Calculated properties

We ran PBEsol on zinc blende ZnO ((111) plane strained biaxially by +1.5%) and found that its strain energy is 3.776 meV atom⁻¹ and its average of the two in-plane principal stresses (tension taken as positive) is 3.587 GPa.

When CuAu-ordered GaInP2 ((001) plane strained biaxially by +1.5%) is calculated with LAK, the strain energy is 3.426 meV atom⁻¹ and the average of the two in-plane principal stresses (tension taken as positive) is 1.407 GPa.

When Na3As-type Na3P (+2% equibiaxial strain in (0001), other strain components zero) is calculated with r2SCAN, the strain energy is 4.048 meV atom⁻¹ and the average of the two in-plane principal stresses (tension taken as positive) is 1.370 GPa.

When rosiaite-type PbSb2O6 ((0001) plane strained biaxially by -1%) is calculated with PET-MAD-S 1.6 (machine-learned potential), the strain energy is 2.677 meV atom⁻¹ and the average of the two in-plane principal stresses (tension taken as positive) is -2.907 GPa.

When KO3Br (R3m, No. 160) ((0001) plane strained biaxially by +3.6%) is calculated with r2SCAN, the strain energy is 5.185 meV atom⁻¹ and the average of the two in-plane principal stresses (tension taken as positive) is 1.410 GPa.

We ran PET-OMAD-S (machine-learned potential) on c-BAs ((111) plane strained biaxially by -1.2%) and found that its strain energy is 4.173 meV atom⁻¹ and its average of the two in-plane principal stresses (tension taken as positive) is -4.210 GPa.

We ran PET-MAD-S 1.6 (machine-learned potential) on MgGeN2 (R3m, No. 160) ((0001) plane strained biaxially by -1.2%) and found that its strain energy is 3.558 meV atom⁻¹ and its average of the two in-plane principal stresses (tension taken as positive) is -4.147 GPa.

When beta-Li3Sb (uniaxially strained by -1.5% along [111]) is calculated with MACE-MPA-0 (machine-learned potential), the strain energy is 1.247 meV atom⁻¹ and the longitudinal stress in uniaxial tension (+) or compression (−) is -1.533 GPa.

When NiSi3P4 (I-42m) (+2% biaxial strain in the (001) plane) is calculated with PET-MAD-S 1.6+D3(BJ) (machine-learned potential), the strain energy is 5.329 meV atom⁻¹ and the average of the two in-plane principal stresses (tension taken as positive) is 2.445 GPa.

When Al2PAs (P-4m2, No. 115) ((001) plane strained biaxially by +3%) is calculated with PET-MAD-S 1.6 (machine-learned potential), the strain energy is 13.19 meV atom⁻¹ and the average of the two in-plane principal stresses (tension taken as positive) is 3.179 GPa.

We ran PET-OMat-S (machine-learned potential) on PtCu3 (Pm-3m) (-1.2% uniaxial strain along [001]) and found that its strain energy is 0.545 meV atom⁻¹ and its longitudinal stress in uniaxial tension (+) or compression (−) is -1.127 GPa.

When Zn2MgO3 (I-4m2, No. 119) (uniaxially strained by +4.5% along [001]) is calculated with PET-MAD-S 1.6 (machine-learned potential), the strain energy is 4.463 meV atom⁻¹ and the longitudinal stress in uniaxial tension (+) or compression (−) is 2.983 GPa.

We ran r2SCAN on Al3NP2 (P3m1, No. 156) (+1.6% equibiaxial strain in (11-20), other strain components zero) and found that its strain energy is 6.897 meV atom⁻¹ and its average of the two in-plane principal stresses (tension taken as positive) is 3.966 GPa.

We ran Tersoff (force field) on beta-BeO (shear strain of +1.5% between the [100] and [001] directions) and found that its strain energy is 0.925 meV atom⁻¹ and its stress in shear is 2.490 GPa.

When InNaSe2 (R-3m, No. 166) ((0001) plane strained biaxially by +2.4%) is calculated with PET-MAD-S 1.6+D3(BJ) (machine-learned potential), the strain energy is 8.976 meV atom⁻¹ and the average of the two in-plane principal stresses (tension taken as positive) is 2.481 GPa.

We ran PBEsol on Zn2STe (P-4m2, No. 115) (+3% equibiaxial strain in (001), other strain components zero) and found that its strain energy is 14.96 meV atom⁻¹ and its average of the two in-plane principal stresses (tension taken as positive) is 3.626 GPa.

When Zn2SeTe (P-4m2, No. 115) ((001) plane strained biaxially by -3.6%) is calculated with r2SCAN+D4, the strain energy is 17.40 meV atom⁻¹ and the average of the two in-plane principal stresses (tension taken as positive) is -3.149 GPa.

When zinc-blende BeSe (F-43m) (+0.75% uniaxial strain along [111]) is calculated with PET-OMAD-S+D3(BJ) (machine-learned potential), the strain energy is 0.422 meV atom⁻¹ and the longitudinal stress in uniaxial tension (+) or compression (−) is 1.147 GPa.

When ferroelectric NaNO2 ((010) plane strained biaxially by -0.5%) is calculated with r2SCAN, the strain energy is 0.237 meV atom⁻¹ and the average of the two in-plane principal stresses (tension taken as positive) is -0.277 GPa.

When zinc blende BeTe ((001) plane strained biaxially by -0.8%) is calculated with LAK, the strain energy is 1.057 meV atom⁻¹ and the average of the two in-plane principal stresses (tension taken as positive) is -0.914 GPa.

When tetragonal rutile SnO2 ((001) plane strained biaxially by +3%) is calculated with PBEsol, the strain energy is 17.63 meV atom⁻¹ and the average of the two in-plane principal stresses (tension taken as positive) is 7.655 GPa.

We ran Vashishta (force field) on InP (uniaxial ε_[111] = -1.5%, ε_⊥ = 0) and found that its strain energy is 2.188 meV atom⁻¹ and its longitudinal stress in uniaxial tension (+) or compression (−) is -1.857 GPa.

When α-Ti (P6_3/mmc, No. 194) ((0001) plane strained biaxially by +3%) is calculated with PET-OMat-S (machine-learned potential), the strain energy is 20.58 meV atom⁻¹ and the average of the two in-plane principal stresses (tension taken as positive) is 5.823 GPa.

When Al2MgO4 spinel (uniaxially strained by -1% along [001]) is calculated with rigid-ion Morse (force field), the strain energy is 0.347 meV atom⁻¹ and the longitudinal stress in uniaxial tension (+) or compression (−) is -1.171 GPa.